Relaxed structures from a DFT study of these cases:
- an In dangling bond (backed by two As and two O) with Si in place of the In near the interface of Al2O3 on In-terminated InAs(001)
- an In dangling bond (backed by two As and two O) near the interface of Al2O3 on In-terminated InAs(001)

They can include metastable forms and reference structures, such as a clean host or a free molecule. Learned potentials proposed many of the starting structures, and made any amorphous part.

A periodic cell (Al62As40HIn47O104Si, charge +1, net moment 1 μB), relaxed in r2SCAN:
255
Lattice="12.2171 0 0 0 12.2171 0 -0.1269 -0.2775 28.9809" pbc="T T T"
In 3.289 5.458 0.016
In 2.675 0.2 0.313
In 6.306 8.744 0.508
In 11.944 9.067 0.545
In 6.164 3.031 0.628
In 8.955 6.141 0.611
In 9.238 11.821 0.65
As 1.362 4.22 1.433
As 4.424 7.343 1.658
As 1.444 10.626 1.808
As 10.719 1.377 1.878
As 4.393 1.515 1.855
As 7.393 10.61 2.002
As 10.613 7.468 2.123
As 7.522 4.613 2.168
In 2.989 9.003 3.241
In 2.839 3.037 3.34
In 0.061 5.842 3.274
In 9.144 2.962 3.4
In 5.886 -0.034 3.452
In 5.87 6.074 3.534
In 9.02 9.078 3.485
In -0.006 12.121 3.473
As 1.473 7.495 4.833
As 7.531 1.457 4.9
As 10.684 4.47 4.92
As 4.416 10.547 4.901
As 1.454 1.479 4.982
As 4.362 4.486 4.981
As 7.464 7.584 5.01
As 10.599 10.619 4.958
In 5.993 2.974 6.449
In 9.079 6.013 6.411
In 12.135 9.019 6.411
In 12.118 2.966 6.522
In 2.922 6.069 6.522
In 5.949 9.108 6.527
In 2.957 12.114 6.47
In 9.042 12.154 6.47
As 4.483 1.435 8.009
As 10.545 1.475 8.025
As 1.39 4.539 8.048
As 7.525 4.52 7.97
As 10.575 7.54 7.986
As 1.424 10.573 7.977
As 7.495 10.648 8.017
As 4.444 7.577 8.082
In 12.107 -0.088 9.465
In 2.96 3.01 9.513
In 9.016 9.079 9.498
In 5.988 -0.068 9.592
In 9.035 3.037 9.557
In 6.006 6.017 9.552
In 12.063 6.036 9.589
In 2.932 9.129 9.618
As 1.39 1.477 11.003
As 10.553 10.638 10.99
As 7.507 1.51 11.099
As 4.47 4.497 11.101
As 1.347 7.602 11.117
As 7.509 7.573 11.093
As 10.522 4.549 11.178
As 4.492 10.636 11.188
In 9.102 -0.016 12.524
In 2.899 0.023 12.583
In 12.089 2.945 12.59
In 2.95 6.099 12.58
In 11.984 9.135 12.6
In 5.967 2.968 12.681
In 9.024 6.142 12.723
In 5.945 8.969 12.714
As 1.435 4.487 14.065
As 7.644 10.658 14.131
As 1.235 10.797 14.056
As 10.603 1.404 14.208
As 7.465 4.55 14.204
As 4.46 1.398 14.255
As 4.446 7.439 14.279
As 10.411 7.815 14.311
In 2.925 9.371 15.353
In 0.009 6.101 15.509
In 8.86 2.797 15.554
In 3.24 3.297 15.575
Si 9.263 9.705 15.577
In 5.977 12 15.744
In 11.997 -0.109 15.897
O 7.304 1.511 16.206
In 6.155 5.755 16.164
O 10.768 10.098 16.227
O 4.707 10.112 16.255
O 4.218 4.872 16.609
O 10.771 5.452 16.713
O 6.725 7.788 16.651
O 1.603 6.615 16.934
Al 5.214 8.637 17.098
O 8.397 10.077 17.066
O 1.547 0.002 17.176
O 2.493 2.611 17.423
O 1.76 9.48 17.369
O 7.881 5.263 17.474
Al 9.466 6.116 17.54
O 11.687 1.374 17.643
O 9.433 3.003 17.569
Al 3.189 5.941 17.612
O 9.464 7.915 17.64
O 4.156 7.405 17.681
Al 10.736 9.18 17.827
Al 7.315 1.362 17.941
Al 7.738 8.522 17.916
O 6.168 0.006 18.038
Al 1.183 1.53 17.987
Al 1.326 7.944 18.05
Al 2.003 10.966 18.302
O 8.818 0.628 18.508
O 6.073 9.466 18.471
Al 8.792 11.134 18.525
Al 10.431 2.032 18.743
Al 8.42 3.946 18.667
O 10.508 10.677 18.736
O 6.972 2.851 18.831
O 11.941 8.33 18.767
Al 5.257 11.034 18.919
O 3.575 11.082 18.91
O 2.629 4.854 19.006
Al 2.953 3.12 19.075
O 9.523 5.549 19.272
O 5.528 5.064 19.426
O 7.521 7.555 19.421
O 2.132 7.351 19.456
O 11.742 3.323 19.643
O 1.705 1.954 19.674
O 8.159 10.043 19.762
O 0.888 11.422 19.753
Al 6.229 6.467 20.019
O 4.331 2.579 20.065
O 9.364 3.136 20.077
Al 5.874 3.502 20.067
Al 11.323 11.453 20.095
Al 10.853 4.731 20.25
O -0.048 5.997 20.16
O 10.764 0.901 20.276
Al 6.578 9.075 20.299
Al 1.741 5.656 20.378
O 5.2 7.847 20.378
Al 11.629 7.678 20.479
Al 3.465 7.819 20.484
Al 8.928 6.562 20.729
O 5.641 10.645 20.703
O 9.884 8.053 20.806
Al 0.577 2.695 20.976
O 2.98 9.345 21.198
Al 1.659 -0.131 21.278
O 7.358 6.062 21.327
Al 9.977 2.11 21.386
Al 8.998 9.672 21.351
O 10.656 10.467 21.43
O 3.407 -0.03 21.509
O 1.496 4.177 21.497
O 3.037 6.396 21.452
O 5.974 1.004 21.624
Al 4.256 1.564 21.594
O 6.725 3.528 21.611
O 10.054 5.463 21.696
O 0.303 8.174 21.867
O 7.409 8.784 21.944
Al 4.12 10.536 21.871
O 1.01 1.278 22.038
O 8.335 11.164 22.219
Al 6.628 11.67 22.248
O 11.33 2.776 22.293
O 0.874 10.876 22.318
Al 1.656 9.269 22.429
O 8.767 1.644 22.516
Al 7.034 2.105 22.628
Al 7.027 5.103 22.766
O 3.847 2.604 22.893
Al 3.963 6.345 22.93
O 5.218 5.1 22.969
Al 11.472 10.748 23.008
O 4.821 7.838 23.106
O 5.384 10.825 23.117
Al 1.356 4.554 23.268
O 10.871 0.185 23.419
O -0.002 5.623 23.392
Al 6.521 8.103 23.398
Al 8.978 0.094 23.506
Al 0.007 1.574 23.501
O 8.488 4.385 23.495
Al 10.302 5.206 23.502
O 3.026 10.344 23.542
Al -0.004 7.462 23.736
O 7.137 0.457 23.794
O 1.781 8.182 23.78
Al 4.751 3.663 23.899
O 2.745 5.491 23.994
O 7.18 6.567 24.01
O 11.547 9.368 24.083
O 6.34 2.804 24.156
O 0.954 3.092 24.177
O 10.361 6.873 24.207
Al 4.28 11.247 24.396
O 4.512 0.625 25
O 6.557 9.04 24.962
Al 2.68 9.132 25.008
O 8.954 11.23 24.96
O 0.709 0.829 25.129
Al 8.377 3.602 25.085
O 10.142 4.106 25.173
Al 6.488 1.227 25.329
O 4.5 4.51 25.509
O 0.31 7.508 25.619
Al 7.472 10.42 25.561
Al 3.336 5.885 25.675
O 3.572 7.686 25.703
O 4.209 10.106 25.745
O 8.196 1.964 25.826
Al 1.3 2.422 25.782
Al 7.308 6.361 25.804
Al 11.989 9.284 25.84
O 1.448 10.112 25.946
Al 10.441 6.944 25.962
O 7.272 4.572 26.133
Al 5.187 8.384 26.189
O 6.44 11.701 26.227
O 11.404 10.94 26.345
Al 0.72 11.758 26.364
O 8.753 7.05 26.502
Al 4.089 1.357 26.563
O 2.791 2.401 26.567
O 5.855 6.839 26.603
Al 9.717 11.07 26.616
O 5.631 2.213 26.655
Al 5.657 4.009 26.745
Al 10.939 4.016 26.738
O 10.669 8.504 26.81
O 0.212 3.119 26.941
O 2.25 5.647 27.04
O 11.369 5.713 26.969
O 8.366 9.924 26.969
Al 0.721 6.602 27.121
Al 5.078 10.948 27.098
Al 8.729 1.771 27.555
O 4.004 -0.044 27.693
O 9.467 0.176 27.693
O 5.464 9.371 27.723
O 10.077 2.884 27.794
Al 9.092 8.535 27.753
O 0.979 0.375 27.926
H 9.179 5.005 28.168
O 5.002 4.242 28.366
O 0.879 7.649 28.452
O 7.54 1.683 28.789
In 11.946 2.071 28.762
O 8.027 7.734 28.949
O 10.048 9.773 28.883

A periodic cell (Al62As40HIn47O104Si), relaxed in r2SCAN:
255
Lattice="12.2171 0 0 0 12.2171 0 -0.1269 -0.2775 28.9809" pbc="T T T"
In 3.307 5.459 0.023
In 2.705 0.227 0.322
In 6.31 8.767 0.524
In 8.942 6.154 0.602
In 11.953 9.052 0.554
In 6.17 3.063 0.652
In 9.255 11.829 0.664
As 1.364 4.235 1.429
As 4.417 7.361 1.643
As 1.444 10.645 1.79
As 10.71 1.396 1.886
As 4.393 1.545 1.864
As 7.383 10.64 1.997
As 10.599 7.468 2.121
As 7.518 4.645 2.183
In 2.967 9.012 3.226
In 2.815 3.048 3.346
In 0.042 5.841 3.274
In 9.125 2.969 3.404
In 5.864 -0.023 3.456
In 5.845 6.099 3.534
In 9.003 9.088 3.472
In 12.199 12.124 3.464
As 1.45 7.505 4.809
As 7.504 1.471 4.888
As 10.659 4.477 4.915
As 4.388 10.554 4.885
As 10.574 10.632 4.937
As 1.425 1.489 4.976
As 4.331 4.507 4.966
As 7.436 7.608 5
In 5.956 2.987 6.428
In 9.035 6.014 6.391
In 12.103 9.024 6.384
In 9.01 -0.058 6.453
In 12.079 2.968 6.522
In 2.881 6.079 6.512
In 5.917 9.126 6.524
In 2.922 12.114 6.455
As 7.481 4.526 7.947
As 10.53 7.55 7.942
As 4.444 1.446 7.971
As 10.494 1.481 8.014
As 1.341 4.554 8.033
As 1.376 10.581 7.95
As 7.457 10.671 8.007
As 4.401 7.591 8.06
In 12.054 -0.089 9.443
In 2.906 2.999 9.476
In 8.974 3.039 9.549
In 5.957 6.024 9.523
In 8.978 9.079 9.466
In 5.943 -0.034 9.575
In 11.98 6.037 9.563
In 2.883 9.14 9.591
As 1.324 1.487 10.966
As 10.502 10.634 10.967
As 7.438 1.537 11.115
As 4.424 4.482 11.052
As 1.266 7.616 11.067
As 7.481 7.561 11.053
As 4.435 10.663 11.142
As 10.436 4.566 11.164
In 2.839 0.04 12.54
In 9.027 -0.039 12.499
In 12.007 2.954 12.542
In 2.832 6.039 12.472
In 5.955 9.029 12.621
In 11.928 9.138 12.591
In 5.89 3.004 12.712
In 8.94 6.141 12.752
As 1.342 4.484 14.029
As 1.189 10.815 14.026
As 4.297 7.526 14.059
As 7.618 10.625 14.135
As 4.345 1.414 14.24
As 10.537 1.402 14.155
As 7.319 4.632 14.287
As 10.381 7.808 14.319
In 2.844 9.368 15.348
In 8.714 2.751 15.415
In -0.022 6.096 15.531
In 3.067 3.264 15.591
Si 9.319 9.702 15.551
In 5.863 11.966 15.657
In 11.95 -0.097 15.864
In 5.638 6.003 15.859
O 7.198 1.435 16.101
O 4.646 10.099 16.199
O 10.812 10.1 16.24
O 6.772 7.84 16.499
O 3.996 4.821 16.625
O 10.764 5.323 16.695
O 1.552 6.619 16.974
Al 5.287 8.688 17.032
O 8.433 10.021 17.055
O 1.432 0.007 17.218
O 9.22 2.82 17.434
O 4.349 7.265 17.366
O 1.731 9.487 17.372
O 2.349 2.578 17.452
O 9.576 7.888 17.571
O 11.56 1.383 17.671
Al 3.141 5.978 17.723
Al 9.611 6.065 17.681
Al 7.209 1.304 17.834
Al 7.826 8.4 17.772
Al 10.804 9.176 17.83
O 8.025 5.311 17.867
O 6.051 -0.011 17.964
Al 1.04 1.523 18.056
Al 1.354 7.951 18.088
Al 1.958 10.976 18.312
O 8.717 0.541 18.438
O 6.059 9.482 18.436
Al 8.786 11.051 18.515
Al 10.13 1.8 18.642
Al 8.3 3.761 18.589
O 6.823 2.759 18.771
O 10.514 10.661 18.75
O 12.007 8.376 18.855
Al 5.216 11.02 18.906
O 3.532 11.066 18.915
Al 2.903 3.051 19.076
O 2.623 4.787 19.073
O 2.504 7.32 19.233
O 9.995 5.91 19.394
O 7.587 7.628 19.351
O 5.475 5.072 19.473
O 1.65 1.916 19.732
O 8.165 10.1 19.825
O 0.871 11.429 19.786
O 9.288 3.018 19.906
O 11.8 3.454 19.885
Al 6.371 6.435 19.892
O 4.287 2.555 20.081
Al 5.822 3.493 20.051
Al 11.309 11.464 20.112
O 10.706 0.897 20.237
Al 6.633 9.075 20.239
Al 11.144 4.963 20.33
O 0.237 6.167 20.304
O 5.3 7.799 20.331
Al 1.897 5.571 20.496
Al 3.584 7.832 20.507
Al 11.669 7.771 20.561
O 5.638 10.636 20.681
Al 9.086 6.574 20.794
O 9.928 8.119 20.949
Al 0.621 2.722 21.102
O 7.483 6.041 21.239
O 3.021 9.334 21.212
Al 1.667 -0.101 21.291
Al 10.034 2.211 21.314
Al 9.008 9.702 21.394
O 3.422 -0.022 21.516
O 3.078 6.456 21.487
O 10.677 10.505 21.466
O 6.001 1.013 21.61
Al 4.28 1.563 21.614
O 6.745 3.537 21.566
O 1.609 4.161 21.628
O 10.192 5.462 21.767
O 0.333 8.265 21.945
O 7.42 8.8 21.932
Al 4.157 10.552 21.854
O 1.054 1.287 22.12
Al 6.661 11.691 22.247
O 8.357 11.175 22.258
O 11.348 2.747 22.379
O 0.914 10.901 22.353
O 8.819 1.674 22.451
Al 1.724 9.308 22.483
Al 7.085 2.123 22.591
Al 7.085 5.126 22.704
O 3.924 2.611 22.921
O 5.277 5.126 22.957
Al 4.023 6.369 22.954
Al 11.512 10.751 23.036
O 4.854 7.874 23.102
O 5.41 10.855 23.111
Al 1.421 4.572 23.374
Al 6.557 8.134 23.378
Al 9.026 0.141 23.484
O 10.908 0.184 23.464
O 8.531 4.412 23.472
O 0.07 5.646 23.468
Al 0.017 1.569 23.561
Al 10.371 5.206 23.565
O 3.056 10.353 23.556
O 7.179 0.506 23.773
Al 0.045 7.496 23.787
O 1.822 8.206 23.828
Al 4.829 3.689 23.901
O 2.816 5.532 24.03
O 7.232 6.596 23.963
O 6.429 2.846 24.142
O 11.571 9.394 24.145
O 0.994 3.103 24.243
O 10.412 6.885 24.245
Al 4.308 11.269 24.394
O 4.542 0.645 24.999
O 6.595 9.063 24.95
O 8.978 11.284 24.955
Al 8.382 3.608 25.052
Al 2.708 9.158 25.054
O 0.725 0.839 25.181
O 10.161 4.111 25.181
Al 6.536 1.248 25.319
O 4.552 4.518 25.51
Al 7.513 10.44 25.548
Al 3.415 5.917 25.709
O 0.354 7.535 25.666
O 3.606 7.721 25.739
O 4.245 10.134 25.749
O 8.234 1.981 25.826
Al 1.331 2.424 25.838
Al 7.348 6.38 25.764
Al 12.013 9.297 25.896
Al 10.469 6.959 25.999
O 1.475 10.133 25.995
O 7.312 4.595 26.116
Al 5.233 8.409 26.18
O 6.478 11.72 26.212
O 11.423 10.948 26.406
Al 0.738 11.771 26.411
O 5.875 6.84 26.541
O 8.771 7.085 26.491
Al 4.133 1.373 26.567
O 5.672 2.235 26.631
O 2.825 2.405 26.617
Al 9.732 11.136 26.599
Al 5.708 4.027 26.749
Al 10.956 4.022 26.751
O 10.717 8.493 26.885
O 8.421 9.949 26.948
O 0.231 3.133 26.975
O 2.294 5.656 27.042
O 11.399 5.716 26.98
Al 0.757 6.6 27.146
Al 5.124 10.969 27.099
Al 8.742 1.806 27.567
O 4.055 -0.026 27.702
O 9.47 0.207 27.708
O 5.52 9.387 27.71
O 10.092 2.91 27.816
Al 9.111 8.566 27.776
O 1.002 0.402 27.956
H 9.154 5.029 28.149
O 5.035 4.264 28.361
O 0.913 7.612 28.504
O 7.534 1.732 28.779
In 11.966 2.101 28.804
O 8.017 7.748 28.933
O 10.04 9.768 28.939

A periodic cell (Al62As40HIn47O104Si, charge +2), relaxed in r2SCAN:
255
Lattice="12.2171 0 0 0 12.2171 0 -0.1269 -0.2775 28.9809" pbc="T T T"
In 3.291 5.465 0.02
In 2.678 0.209 0.312
In 6.306 8.756 0.509
In 11.94 9.07 0.546
In 6.163 3.042 0.628
In 8.951 6.153 0.617
In 9.237 11.825 0.644
As 1.357 4.237 1.446
As 4.422 7.358 1.663
As 1.438 10.638 1.81
As 10.708 1.388 1.882
As 4.39 1.53 1.863
As 7.393 10.622 2.01
As 10.603 7.485 2.137
As 7.514 4.626 2.175
In 2.982 9.019 3.242
In 2.835 3.052 3.347
In 0.056 5.861 3.279
In 9.137 2.977 3.402
In 5.883 -0.021 3.455
In 5.863 6.09 3.539
In 9.015 9.095 3.499
In -0.01 12.136 3.473
As 1.466 7.517 4.846
As 7.525 1.474 4.911
As 10.674 4.489 4.928
As 4.409 10.564 4.91
As 1.444 1.497 4.993
As 4.354 4.506 4.996
As 7.454 7.601 5.023
As 10.592 10.643 4.974
In 9.07 6.03 6.415
In 12.129 9.041 6.418
In 9.034 -0.04 6.484
In 5.987 2.994 6.454
In 12.108 2.989 6.53
In 2.91 6.09 6.534
In 5.941 9.131 6.536
In 2.952 12.135 6.472
As 4.472 1.461 8.018
As 10.532 1.508 8.048
As 7.518 4.539 7.987
As 10.562 7.563 7.992
As 1.419 10.599 7.991
As 7.484 10.673 8.033
As 1.37 4.566 8.067
As 4.433 7.6 8.1
In 12.102 -0.058 9.469
In 2.951 3.039 9.516
In 9.009 9.102 9.501
In 5.982 -0.031 9.598
In 9.02 3.063 9.585
In 5.995 6.035 9.561
In 12.035 6.061 9.603
In 2.922 9.154 9.631
As 1.38 1.512 11.012
As 10.543 10.668 10.99
As 7.489 1.54 11.131
As 4.459 4.517 11.116
As 1.324 7.628 11.126
As 7.503 7.592 11.098
As 10.488 4.595 11.22
As 4.488 10.67 11.195
In 9.105 0.016 12.526
In 2.892 0.054 12.582
In 12.065 2.97 12.589
In 2.942 6.134 12.575
In 11.982 9.183 12.599
In 5.966 3.019 12.717
In 5.934 8.986 12.704
In 8.948 6.153 12.777
As 1.429 4.502 14.053
As 7.682 10.649 14.121
As 1.228 10.839 14.058
As 10.586 1.442 14.213
As 4.459 1.411 14.258
As 7.378 4.622 14.298
As 4.434 7.472 14.267
As 10.413 7.837 14.309
In 2.942 9.415 15.325
In 8.836 2.849 15.544
In 0.01 6.083 15.531
In 3.2 3.279 15.591
Si 9.304 9.708 15.573
In 6.01 12.009 15.729
In 11.974 -0.081 15.894
O 7.312 1.51 16.187
O 4.75 10.132 16.211
O 10.807 10.103 16.224
In 6.056 5.817 16.329
O 4.153 4.809 16.649
O 6.853 7.857 16.583
O 10.721 5.452 16.67
O 1.619 6.633 16.912
Al 5.31 8.654 17.016
O 8.447 10.094 17.051
O 1.5 -0.01 17.179
O 2.448 2.574 17.42
O 1.826 9.48 17.359
O 7.854 5.296 17.537
Al 9.452 6.132 17.548
O 4.414 7.247 17.521
O 11.648 1.375 17.644
O 9.405 3.015 17.556
Al 3.194 5.953 17.677
O 9.516 7.933 17.66
Al 10.779 9.198 17.838
Al 7.327 1.377 17.925
Al 7.788 8.555 17.924
O 6.211 -0.007 18.019
Al 1.138 1.514 18.006
Al 1.359 7.956 18.038
Al 2.016 10.975 18.3
O 6.085 9.468 18.444
O 8.839 0.646 18.495
Al 8.817 11.15 18.516
Al 10.371 2.005 18.739
Al 8.415 3.947 18.682
O 10.531 10.694 18.737
O 6.956 2.856 18.816
O 12.004 8.366 18.787
Al 5.274 11.038 18.9
O 3.596 11.13 18.875
O 2.616 4.804 19.02
Al 2.942 3.076 19.062
O 9.566 5.554 19.27
O 2.354 7.297 19.294
O 5.507 5.067 19.421
O 7.535 7.559 19.402
O 1.687 1.93 19.686
O 11.746 3.341 19.663
O 8.175 10.038 19.732
O 0.901 11.42 19.756
Al 6.247 6.463 19.992
O 4.326 2.562 20.052
O 9.341 3.098 20.056
Al 5.859 3.5 20.056
O 0.016 6.042 20.139
Al 11.338 11.458 20.109
Al 10.915 4.776 20.24
O 10.772 0.904 20.284
O 5.213 7.841 20.349
Al 6.583 9.072 20.28
Al 1.772 5.609 20.394
Al 11.64 7.704 20.491
Al 3.492 7.821 20.516
Al 8.949 6.558 20.725
O 5.643 10.638 20.683
O 9.895 8.057 20.796
Al 0.569 2.689 20.993
O 2.972 9.353 21.177
Al 1.662 -0.118 21.282
O 7.375 6.052 21.302
Al 9 9.678 21.341
Al 9.981 2.122 21.387
O 10.661 10.463 21.431
O 3.411 -0.03 21.503
O 1.496 4.167 21.517
O 2.998 6.419 21.466
O 5.979 1.003 21.611
Al 4.261 1.561 21.59
O 6.718 3.532 21.597
O 10.093 5.472 21.685
O 0.328 8.191 21.862
O 7.414 8.785 21.926
Al 4.125 10.538 21.855
O 1.015 1.282 22.057
O 8.336 11.171 22.2
Al 6.631 11.676 22.245
O 11.331 2.776 22.306
O 0.873 10.887 22.319
Al 1.67 9.288 22.443
O 8.77 1.652 22.516
Al 7.036 2.109 22.615
Al 7.025 5.108 22.752
O 3.857 2.605 22.886
Al 3.952 6.35 22.937
O 5.211 5.108 22.955
Al 11.474 10.748 23.014
O 4.817 7.847 23.058
O 5.384 10.825 23.103
Al 1.356 4.552 23.287
O 10.871 0.184 23.422
O 0.006 5.629 23.393
Al 6.515 8.11 23.381
Al 8.979 0.099 23.498
Al 0.005 1.573 23.515
O 8.495 4.4 23.478
Al 10.313 5.208 23.502
O 3.027 10.339 23.531
Al 0.009 7.466 23.747
O 7.135 0.458 23.784
O 1.79 8.183 23.781
Al 4.757 3.667 23.892
O 2.745 5.492 24.002
O 7.171 6.573 23.994
O 6.352 2.814 24.144
O 11.557 9.366 24.084
O 0.951 3.094 24.193
O 10.368 6.875 24.207
Al 4.281 11.248 24.386
O 6.551 9.041 24.949
O 8.951 11.23 24.948
O 4.51 0.625 24.993
Al 2.68 9.133 25.016
O 0.704 0.831 25.141
Al 8.376 3.603 25.067
O 10.143 4.104 25.163
Al 6.492 1.229 25.321
O 4.505 4.51 25.503
O 0.324 7.513 25.626
Al 7.471 10.418 25.553
Al 3.343 5.884 25.682
O 3.582 7.685 25.692
O 4.207 10.109 25.739
O 8.197 1.966 25.815
Al 1.3 2.422 25.795
Al 7.309 6.363 25.792
Al 11.989 9.284 25.846
Al 10.437 6.944 25.963
O 1.448 10.115 25.952
O 7.276 4.574 26.12
Al 5.192 8.384 26.188
O 6.439 11.701 26.218
O 11.401 10.939 26.347
Al 0.716 11.759 26.373
O 8.748 7.056 26.495
Al 4.092 1.359 26.557
O 5.634 2.216 26.643
O 2.793 2.402 26.577
O 5.857 6.837 26.597
Al 9.712 11.083 26.604
Al 5.663 4.012 26.74
Al 10.937 4.016 26.731
O 10.675 8.498 26.817
O 0.212 3.123 26.953
O 2.256 5.653 27.048
O 11.369 5.712 26.962
O 8.369 9.928 26.96
Al 0.72 6.602 27.128
Al 5.078 10.951 27.092
Al 8.722 1.779 27.549
O 4.007 -0.04 27.692
O 9.461 0.183 27.689
O 5.467 9.375 27.718
O 10.071 2.89 27.789
Al 9.091 8.541 27.751
O 0.973 0.379 27.936
H 9.186 5.013 28.18
O 5.002 4.246 28.362
O 0.874 7.638 28.468
O 7.535 1.694 28.784
In 11.933 2.076 28.764
O 8.024 7.742 28.946
O 10.043 9.775 28.888
